compound & space group & system & theory & remark & result \\
\hline
Al3GaIn2Sb6 & P-4m2 & neutral vacant Sb site (site 1 of 3), supercell size: 24 atoms, reference: pure elements & HSE06 & doubtful: it includes the strain energy of another functional's geometry & E_form 3.1 eV \\
Pt3Ag2 & R-3m & - & PET-OMat-S (machine-learned potential) & - & bulk modulus B 171 GPa \\
Pb4CaS5 & I4/m & - & r²SCAN0 & - & calculated largest eigenvalue gap in the neighborhood of the Fermi level 2.465 eV; calculated HOMO-LUMO gap 2.465 eV \\
ZrAg4 & Immm & (001) surface, 14.5 Å film & PBEsol & - & surface energy per unit area 1.1 J/m2 \\
RhTi2Si2 & P4/mbm & Si-site Ge, 1/12 substitution & r2SCAN & - & substitutional energy 0.6 eV \\
Zn4ScLa3 & P4/mmm & Sc-site Ti, 1/4 substitution & r2SCAN & - & length of lattice vector a 3.527 Å; c lattice constant 15.26 Å; mean dopant–neighbour distance over the 8 closest atoms 2.696 Å; relative change in volume per atom -1.740 % \\
Pd12Hf3Mg & P4/mmm & - & N12 & doubtful & density of states within about 0.4 eV of the Fermi energy 0.345 states/eV per atom \\
Pd2ZrSi2 & I4/mmm & - & PET-OMat-S (machine-learned potential) & - & modulus of rigidity (Hill average) 56.57 GPa; VRH-averaged elastic modulus E 151.6 GPa; Hill-averaged Poisson ratio 0.340; longitudinal acoustic velocity (polycrystalline average) 5.581 km/s; polycrystalline transverse sound velocity 2.748 km/s; elastic Debye temperature θ_D 364.8 K \\
OsLaNaH6 & F-43m & Na-site Ba, 1/8 substitution & MS-PBEl & doubtful: it includes the strain energy of another functional's geometry & substitutional energy 1.0 eV \\
ordered Hf0.2Zr0.2Ti0.6N & I4mm & neutral vacant Ti site (site 1 of 3), simulation box of 50 atoms & r²SCAN+SOC & - & density of states within about 0.4 eV of the Fermi energy 0.369 states/eV per atom \\
SnSbTe3 & P21/m & Si substituting for Sb, 1 in 8 & r²SCAN+rVV10 & - & substitutional energy 0.7 eV \\
Cu3Ni2Ba & Cmcm & Ni-site Mn, 1/8 substitution & SCAN+rVV10 & - & density of states within about 0.4 eV of the Fermi energy 0.557 states/eV per atom; spin polarisation in the vicinity of the Fermi level -22.46 %; net magnetic moment of the simulation cell (spin only) 6.439 μB; highest spin moment of any atom 3.944 μB \\
Ga2InP2As & P3m1 & As-site Se (site 2 of 2), 1/6 substitution & PET-OMat-S (machine-learned potential) & - & substitutional energy -0.2 eV \\
(100)-oriented Ag2ThBa2Se5 surface & C2/m & 19.0 Å thick & PBEsol & - & E_vac − E_CBM 3.4 eV \\
V2Fe3S4 & Cm & - & MACE-MPA-0 (machine-learned potential) & - & bulk modulus B 53 GPa \\
BiRhS2 & R-3m & neutral Rh-on-Bi antisite defect, supercell size: 28 atoms, reference: pure elements & LDA & doubtful: it includes the strain energy of another functional's geometry & E_form 0.6 eV \\